Simulation summary

* conversion of the SiI$_{2}$OC(CH$_{3}$)(CHC(CH$_{3}$)(O)) adsorbate to acetylacetonate and SiI$_{2}$ adspecies at the Ru/Si-terminated (110) surface of the CsCl-type phase of RuSi, acac: acetylacetonate: rev-vdW-DF2 breaking O-Si bond distance at the TS 3.04 Å, abs(ν$_{imag}$) at the TS, rigid slab 16 cm⁻¹, q$_{Bader}$(ads) at the TS -1.32 e, ZPE(TS) − ZPE(reactant state) -0.03 eV
* one Cr atom on free-standing pristine monolayer 1T-SnS2: rev-vdW-DF2 on r²SCAN+rVV10 geometries (remark: not checked against measurements; assumes that the spin changes freely) trans-sheet penetration energy barrier measured from the as-landed position 2.41 eV
* tetragonal Zr$_{9}$Ni$_{11}$ (I4/m), r2SCAN structure: HSE06 + Boltzmann transport with a constant relaxation time (remark: the same calculation in r2SCAN missed its lab check on Hall coefficients for a constant mean free path) ordinary low-field Hall coefficient R$_{H}$ for B ∥ a at 295 K (negative for electrons) 4.52 ×10⁻¹⁰ m³/C, R$_{H}$ (ordinary, B → 0, B ∥ c, T = 295 K, negative if electron-like) 8.16 ×10⁻¹⁰ m³/C, directionally averaged low-field Hall coefficient R$_{0}$ at T = 295 K 5.73 ×10⁻¹⁰ m³/C
* Si$_{32}$P$_{4}$O$_{74}$ supercell representing PSG with Si/P = 8, one triplet O2 molecule, at one cell's lowest site, centred 2.97 Å from the nearest atom of the undisturbed glass, closest contact O to O 2.89 Å: r²SCAN on r²SCAN+rVV10 geometries (remark: not checked against measurements; the glass is a bond-switching model; the search can miss sites where the gas takes an electron or reacts) dissolution energy (referenced to the free gas, negative if favorable) -0.06 eV
* (La, Ta) co-doped monoclinic ZrO$_{2}$ (P21/c) with 6.25% La and 6.25% Ta on the cation sites, clamped to the polar phase's (001) plane at -2% biaxial strain, in its own lowest orientation, one quasi-random Zr28La2Ta2O64 cell: r²SCAN+rVV10 density 6.347 g/cm³, effective IR-active phonon frequency 351 cm⁻¹
* BCl$_{3}$* on bixbyite Y$_{2}$O$_{3}$(111) fluorinated with 3.1 bridging F per nm², coverage 0.52 per nm², intact: r²SCAN+rVV10 (remark: not checked against measurements) adsorption energy, defined as E(adsorbate/surface) − E(surface) − E(free adsorbate) -3.06 eV
* amorphous SiOCN with 11% H (modelled as Si40O40N18C10H14), reaction Si-C + NH3 → Si-NH2 + H-C of one molecule with one Si-C bond, at one 1.88 Å bond picked as typical, with the attacked Si bonded to 2 O, 1 N and 1 C, and the leaving C to 2 H and 2 Si at angles of 106°, 106° and 129° to the bond: rev-vdW-DF2 on r²SCAN+rVV10 geometries (remark: the same calculation in r2SCAN+rVV10 missed its lab check on reaction energies; the glass is a bond-switching model) product-state energy with the free molecule plus empty glass as the zero of energy (negative = more stable) 1.05 eV
* monoclinic (P21/c) ZrO2 with uncompensated vacancies on 1.56% of the O sites, clamped to the polar phase's (111) plane at 0% biaxial strain, in its own lowest orientation, Zr32O63 cell: r²SCAN+rVV10 (remark: not checked against measurements; the monoclinic phase is strongly distorted) pseudocubic lattice parameter, shortest axis 5.090 Å, middle pseudocubic lattice parameter 5.195 Å, longest pseudocubic lattice parameter 5.399 Å
* outward O diffusion at IrSi(011) (Si-terminated), axes b < a < c, 1.3 O atoms/nm², from its most stable site 2.15 to 4.3 Å deep to that up to 2.15 Å deep: rev-vdW-DF2 (remark: not checked against measurements; a whole plane shifted sideways, so it may depend on the slab's size) overall activation energy (no ZPE) 0.50 eV, shift in activation energy due to zero-point vibrations -0.01 eV, kinetic prefactor (300 °C) 4.7e+12 s⁻¹
* SiI2N(C(CH3)(NCH3))(CH3) adsorbed on Ni/Si-terminated NiSi(010) (axes b < a < c): optB88-vdW//rev-vdW-DF2 (remark: the same calculation in rev-vdW-DF2 missed its lab check) formation energy with respect to gaseous CH$_{4}$, NH$_{3}$, SiH$_{4}$, HI and H$_{2}$ -0.29 eV
* B4 zinc oxide, C atom occupying a Zn lattice site, charge +2, C relaxed off the site, no free-carrier scattering, 1e20 defects/cm³, averaged over directions: HSE06 (partly with r²SCAN force constants) + T-matrix and Boltzmann transport (remark: the same calculation in r2SCAN missed its lab check on dopants that give free carriers; the defect's scattering is probably a little low; rough, as an atom is too loosely held to be harmonic) κ$_{L}$ at 200 K 21.5 W/(m·K), κ$_{L}$ at 400 K 13.8 W/(m·K), κ$_{L}$ at 600 K 10.3 W/(m·K)
* wz-AlN with a cation-site Dy concentration of 33.3%, stress-free, one quasi-random Al32Dy16N48 cell, uniform polarization reversal through the layered hexagonal structure: r²SCAN+rVV10 (remark: 4f levels left out) V$_{TS}$ per cation 24.56 Å3, (c/a)_TS 1.304, calculated bandgap (at the transition state) 1.71 eV
* A-lanthanum oxide, defect pair of a N atom occupying an O lattice site and a Ge atom occupying a La lattice site, charge +2, at a 4-fold site of O, C1 symmetry: HSE06 at r²SCAN's lattice (remark: further local modes may be missing) bond length r(N–O) in the defect centre 1.488 Å
* pair of neutral Mo and Ru atoms in vacuum, lowest electronic state found, head-on collision, by centre-of-mass energy: scalar-relativistic LDA (remark: not checked against measurements) turning-point distance for a collision energy of 1000 eV 0.678 Å, turning-point distance for a collision energy of 3000 eV 0.4805 Å
* gaseous WHBr3: ωB97M(2)//PBE0-D3(BJ) E$_{BS}$(M$_{S}$ = 0) − E(S = 1) 31.7 kJ mol⁻¹
* bare ruthenium(0001) versus amorphous SiO$_{2}$, OH coverage 4.1 nm⁻², initial uptake of (1-ethyl-1,4-cyclohexadiene)(ethylbenzene)ruthenium after the inhibitor acetylacetone (enol) (100 Pa; a full layer wherever it stays), precursor at 10 Pa: transition-state theory on optB88-vdW//r²SCAN+rVV10 (no better than guessing on published processes) (remark: r2SCAN+rVV10 missed its lab check on sticking probabilities; first steps on ideal surfaces, not a film's selectivity; one patch of a glass that a learned potential made; the reference surface relaxed to a lower form; the slab has a lower form; this approach missed its lab check on selectivity; uptake on Ru(0001) is rough; uptake on SiO2 is rough) base-10 logarithm of the uptake rate on Ru(0001) relative to SiO$_{2}$ at 150 °C -19.7